Crystal & Case & Functional & Remark & Result \\
\hline
SiH$_3$N(CH$_3$)$_2$* fragmentation step giving N(CH$_3$)$_2$* + SiH$_3$* on an Mo(110) slab & - & harmonic transition-state theory on r2SCAN+rVV10//rev-vdW-DF2 & the same calculation in rev-vdW-DF2 missed its lab check on barriers; it probably has a faster way to split & log10 of the forward rate constant in s⁻¹ (200 °C) 8.5; log10 of the forward rate constant in s⁻¹ (300 °C) 9.5; log10 of the forward rate constant in s⁻¹ (400 °C) 10.1; log10 of the backward rate constant in s⁻¹ (300 °C, per site at unit coverages) 5.8; log10 of the reaction probability per collision from the gas (300 °C) 0.0 \\
reaction chd* → cyclo[CH2CHCHCHCHCH]* + H* on Ru(0001) precovered with 9.8 O per nm² & 1.02 nm² cell, chd: 1,3-cyclohexadiene & harmonic transition-state theory on optB88-vdW//rev-vdW-DF2 & the same calculation in rev-vdW-DF2 missed its lab check on clean surfaces' barriers; the layer rearranges into a higher form than its reference, and a lower one may exist & log10 of the forward rate constant in s⁻¹ (200 °C) 10.1; log10 of the forward rate constant in s⁻¹ (300 °C) 10.7; log10 of the forward rate constant in s⁻¹ (400 °C) 11.1 \\
elementary step Rh(CH$_2$CHCH$_2$)(CO)$_2$* + H* → Rh(CO)$_2$* + CH$_3$CHCH$_2$* on Rh(111) & - & harmonic transition-state theory on r2SCAN+rVV10//rev-vdW-DF2 & the same calculation in rev-vdW-DF2 missed its lab check on barriers; DFT didn't follow the whole path; the slab's lower magnetic state isn't used & log10 of the forward rate constant in s⁻¹ (200 °C, per site at unit coverages) 1.1; log10 of the forward rate constant in s⁻¹ (300 °C, per site at unit coverages) 3.2; log10 of the forward rate constant in s⁻¹ (400 °C, per site at unit coverages) 4.6; log10 of the backward rate constant in s⁻¹ (300 °C, per site at unit coverages) 5.2 \\
reaction Ir(MeCp)(chd)* + O* → Ir(cyclo[C(CH2)CHCHCHCH])(chd)* + OH* on Ir(111) & chd: 1,3-cyclohexadiene & harmonic transition-state theory on optB88-vdW//rev-vdW-DF2 & the same calculation in rev-vdW-DF2 missed its lab check on barriers & log10 of the forward rate constant in s⁻¹ (200 °C, per site at unit coverages) 2.2; log10 of the forward rate constant in s⁻¹ (300 °C, per site at unit coverages) 4.1; log10 of the forward rate constant in s⁻¹ (400 °C, per site at unit coverages) 5.3; log10 of the backward rate constant in s⁻¹ (300 °C, per site at unit coverages) -15.3 \\
SiC* -> C* + Si* on Al-terminated RuAl(100) & - & harmonic transition-state theory on optB88-vdW//rev-vdW-DF2 & the same calculation in rev-vdW-DF2 missed its lab check on barriers & log10 of the forward rate constant in s⁻¹ (200 °C) 3.0; log10 of the forward rate constant in s⁻¹ (300 °C) 4.8; log10 of the forward rate constant in s⁻¹ (400 °C) 6.0; log10 of the backward rate constant in s⁻¹ (300 °C, per site at unit coverages) 6.7 \\